Simulation summary

Q: What does SevenNet-l3i5+D3(BJ) (machine-learned potential) give for ordered In0.25Ga0.75Se (Cm)?
A: The frequency of the lowest Γ-point optical mode (negative values denote imaginary frequencies) is 16.37 cm^-1.

Q: What does PET-OMAD-S+D3(BJ) (machine-learned potential) give for Sc4Rh5In (P4/mmm)?
A: The frequency of the lowest Γ-point optical mode (negative values denote imaginary frequencies) is 58.56 cm^-1.

Task: estimate the DFT-PBEsol result for Ni5Pt2Co2 (C2/m).
Answer: frequency of the lowest Γ-point optical mode (negative values denote imaginary frequencies) 118.5 cm^-1

Task: estimate the PET-OMAD-S (machine-learned potential) result for CuIr2Sc3 (P4/mmm).
Answer: frequency of the lowest Γ-point optical mode (negative values denote imaginary frequencies) 79.52 cm^-1